DFT results

harmonic transition-state theory on optB88-vdW//rev-vdW-DF2 gives the surface reaction AlH(CH$_{3}$)$_{2}$_ads → AlH(CH$_{3}$)_ads + CH$_{3}$_ads on Al$_{3}$Ta(110), Al termination (remark: the same calculation in rev-vdW-DF2 missed its lab check on barriers) a 200 °C forward rate constant, log10(k/s⁻¹) of 7.8, a 300 °C forward rate constant, log10(k/s⁻¹) of 8.8, a 400 °C forward rate constant, log10(k/s⁻¹) of 9.4, a log₁₀(k_−1/s⁻¹), reverse step, per site with θ = 1 for each reacting adsorbate, T = 300 °C of 9.6 and a log10 of the reaction probability per incident gas molecule at 300 °C of 0.0.
harmonic transition-state theory on r2SCAN+rVV10//rev-vdW-DF2 gives the reaction Ti(N(CH3)2)2Cl* → Ti(N(CH3)2)Cl* + N(CH3)2* on Si-terminated C54-TiSi2(111) (remark: the same calculation in rev-vdW-DF2 missed its lab check on barriers) a 200 °C forward rate constant, log10(k/s⁻¹) of 12.2, a 300 °C forward rate constant, log10(k/s⁻¹) of 12.4, a 400 °C forward rate constant, log10(k/s⁻¹) of 12.4 and a log₁₀(k_−1/s⁻¹), reverse step, per site with θ = 1 for each reacting adsorbate, T = 300 °C of 9.7.
harmonic transition-state theory on optB88-vdW//rev-vdW-DF2 predicts that the elementary step cyclo[C(CH$_{2}$CH$_{3}$)(O)CHCHCHCH]* → (EtCp)* + O* over Ru(10-15) (remark: the same calculation in rev-vdW-DF2 missed its lab check on barriers) has a 200 °C forward rate constant, log10(k/s⁻¹) of 11.7, a 300 °C forward rate constant, log10(k/s⁻¹) of 11.9, a 400 °C forward rate constant, log10(k/s⁻¹) of 12.1 and a log₁₀(k_−1/s⁻¹), reverse step, per site with θ = 1 for each reacting adsorbate, T = 300 °C of -1.2.
harmonic transition-state theory on rev-vdW-DF2 predicts that the decomposition of surface-bound BHCl to surface-bound BH and chlorine adatom on Rh(211) (remark: this method missed its lab check on barriers) has a 200 °C forward rate constant, log10(k/s⁻¹) of 10.1, a 300 °C forward rate constant, log10(k/s⁻¹) of 10.6, a 400 °C forward rate constant, log10(k/s⁻¹) of 10.8 and a log₁₀(k_−1/s⁻¹), reverse step, per site with θ = 1 for each reacting adsorbate, T = 300 °C of 3.5.
harmonic transition-state theory on rev-vdW-DF2 gives the decomposition of surface-bound COH to surface-bound CO and hydrogen adatom on Mo(321) (remark: this method missed its lab check on barriers) a 200 °C forward rate constant, log10(k/s⁻¹) of 9.5, a 300 °C forward rate constant, log10(k/s⁻¹) of 10.1, a 400 °C forward rate constant, log10(k/s⁻¹) of 10.6 and a log₁₀(k_−1/s⁻¹), reverse step, per site with θ = 1 for each reacting adsorbate, T = 300 °C of -1.8.
harmonic transition-state theory on RPBE//rev-vdW-DF2 gives the reaction TiI$_{2}$* + H* → TiI* + HI* on the N/Ti-terminated TiN(100) surface (remark: the saddle is mainly another motion than the bond's breaking) a log10 of the forward rate constant in s⁻¹ at 200 °C, per site at unit coverages of -12.3, a log10 of the forward rate constant in s⁻¹ at 300 °C, per site at unit coverages of -7.8, a log10 of the forward rate constant in s⁻¹ at 400 °C, per site at unit coverages of -4.6 and a log₁₀(k_−1/s⁻¹), reverse step, per site with θ = 1 for each reacting adsorbate, T = 300 °C of 11.3.
harmonic transition-state theory on RPBE//rev-vdW-DF2 predicts that the reaction AlH(CH3)I* → Al(CH3)I* + H* on Al-terminated γ-TiAl(110) (remark: the saddle has no imaginary mode on a rigid slab; the saddle is mainly another motion than the bond's breaking) has a 200 °C forward rate constant, log10(k/s⁻¹) of 11.4, a 300 °C forward rate constant, log10(k/s⁻¹) of 11.6, a 400 °C forward rate constant, log10(k/s⁻¹) of 11.7, a log₁₀(k_−1/s⁻¹), reverse step, per site with θ = 1 for each reacting adsorbate, T = 300 °C of 7.7 and a log10 of the reaction probability per incident gas molecule at 300 °C of 0.0.
harmonic transition-state theory on RPBE//rev-vdW-DF2 predicts that *CH$_{3}$N(CH$_{2}$)CH$_{2}$CHN(CH$_{3}$)CH$_{3}$ → *CH$_{3}$N(CH$_{2}$)CH$_{2}$CHN(CH$_{2}$)CH$_{3}$ + *H on the Co/Si-terminated CoSi(100) facet has a 200 °C forward rate constant, log10(k/s⁻¹) of 7.1, a 300 °C forward rate constant, log10(k/s⁻¹) of 8.2, a 400 °C forward rate constant, log10(k/s⁻¹) of 9.0 and a log₁₀(k_−1/s⁻¹), reverse step, per site with θ = 1 for each reacting adsorbate, T = 300 °C of 11.8.
harmonic transition-state theory on r2SCAN+rVV10//rev-vdW-DF2 gives SiH$_{3}$OC(CH$_{3}$)(CHC(CH$_{3}$)(O))(a) → SiH$_{2}$OC(CH$_{3}$)(CHC(CH$_{3}$)(O))(a) + H(a) on copper(111) (remark: the same calculation in rev-vdW-DF2 missed its lab check on barriers; a lower, chelated state may have been missed; it probably has a faster way to split) a 200 °C forward rate constant, log10(k/s⁻¹) of 12.7, a 300 °C forward rate constant, log10(k/s⁻¹) of 12.6 and a 400 °C forward rate constant, log10(k/s⁻¹) of 12.6.
harmonic transition-state theory on RPBE//rev-vdW-DF2 gives the reaction Co(tmeda)* → Co* + tmeda* on Si-terminated CoSi2(111) (tmeda: tetramethylethylenediamine) a 200 °C forward rate constant, log10(k/s⁻¹) of 7.7, a 300 °C forward rate constant, log10(k/s⁻¹) of 8.6, a 400 °C forward rate constant, log10(k/s⁻¹) of 9.3 and a log₁₀(k_−1/s⁻¹), reverse step, per site with θ = 1 for each reacting adsorbate, T = 300 °C of 11.0.
harmonic transition-state theory on RPBE//rev-vdW-DF2 gives the reaction Al(Me-amd)(CH3)2* → Al(CH3)2* + Me-amd* on Al-terminated θ-CuAl2(001) (Me-amd: N,N'-dimethylacetamidinate) a 200 °C forward rate constant, log10(k/s⁻¹) of 12.5, a 300 °C forward rate constant, log10(k/s⁻¹) of 12.8, a 400 °C forward rate constant, log10(k/s⁻¹) of 13.1, a log₁₀(k_−1/s⁻¹), reverse step, per site with θ = 1 for each reacting adsorbate, T = 300 °C of 10.1 and a log10 of the reaction probability per incident gas molecule at 300 °C of -9.2.
harmonic transition-state theory on RPBE//rev-vdW-DF2 gives the surface step RuH(PF$_{3}$)$_{4}$(ads) → Ru(PF$_{3}$)$_{4}$(ads) + H(ads) on CsCl-structured RuSi(110) with mixed Ru/Si termination (remark: only an estimate, as no saddle converged) a 200 °C forward rate constant, log10(k/s⁻¹) of 4.1, a 300 °C forward rate constant, log10(k/s⁻¹) of 5.6, a 400 °C forward rate constant, log10(k/s⁻¹) of 6.7 and a log₁₀(k_−1/s⁻¹), reverse step, per site with θ = 1 for each reacting adsorbate, T = 300 °C of 4.5.
harmonic transition-state theory on rev-vdW-DF2 gives the reaction BC* → B* + C* on Si-terminated MnP-type RhSi(011) (axes b < a < c) (remark: this method missed its lab check on barriers; only an estimate, as no saddle converged) a 200 °C forward rate constant, log10(k/s⁻¹) of -6.7, a 300 °C forward rate constant, log10(k/s⁻¹) of -3.3, a 400 °C forward rate constant, log10(k/s⁻¹) of -0.9 and a log₁₀(k_−1/s⁻¹), reverse step, per site with θ = 1 for each reacting adsorbate, T = 300 °C of 6.3.
harmonic transition-state theory on r2SCAN+rVV10//rev-vdW-DF2 predicts that the reaction CH3CH(CH3)OH* → CH3CH(CH3)O* + H* on Ir(111) precovered with 11.6 F per nm² (1.03 nm² cell) (remark: the same calculation in rev-vdW-DF2 missed its lab check on clean surfaces' barriers; may be too fast, as any rise to the separated fragments isn't counted) has a 200 °C forward rate constant, log10(k/s⁻¹) of -1.0, a 300 °C forward rate constant, log10(k/s⁻¹) of 1.5 and a 400 °C forward rate constant, log10(k/s⁻¹) of 3.2.
harmonic transition-state theory on optB88-vdW//rev-vdW-DF2 gives MoO(OH)Br$_{2}$(ads) → MoOBr$_{2}$(ads) + OH(ads) on Si-terminated t-MoSi$_{2}$(112) (remark: the same calculation in rev-vdW-DF2 missed its lab check on barriers; the surface itself rearranges) a 200 °C forward rate constant, log10(k/s⁻¹) of 11.6, a 300 °C forward rate constant, log10(k/s⁻¹) of 11.8, a 400 °C forward rate constant, log10(k/s⁻¹) of 12.0 and a log₁₀(k_−1/s⁻¹), reverse step, per site with θ = 1 for each reacting adsorbate, T = 300 °C of 5.3.
harmonic transition-state theory on rev-vdW-DF2 predicts that the Mo(CH$_{3}$NCH$_{2}$)* → Mo* + CH$_{3}$NCH$_{2}$* step on silicon-terminated Mo$_{3}$Si(110) (remark: this method missed its lab check on barriers) has a 200 °C forward rate constant, log10(k/s⁻¹) of 1.5, a 300 °C forward rate constant, log10(k/s⁻¹) of 3.4, a 400 °C forward rate constant, log10(k/s⁻¹) of 4.8 and a log₁₀(k_−1/s⁻¹), reverse step, per site with θ = 1 for each reacting adsorbate, T = 300 °C of 7.6.